Simulation summary

SrCa2PbTe3Se (Pm); r²SCAN50+SOC (remark: doubtful: it includes the strain energy of another functional's geometry); mixing enthalpy with respect to P2/m SrCa2PbTe4 and P2/m SrCa2PbSe4: 20.43 meV atom⁻¹